Computed values

r2SCAN run on ZrMnZn3Hg (#160) finished: density of states within about 0.4 eV of the Fermi level = 0.586 states/eV per atom, spin polarisation near the Fermi level = -28.87 %, largest spin moment on one atom = 3.810 μB
LDA (VWN) run on MgZnSi (P42/mmc), 1 + 1 superlattice finished: density of states within about 0.4 eV of the Fermi level = 0.200 states/eV per atom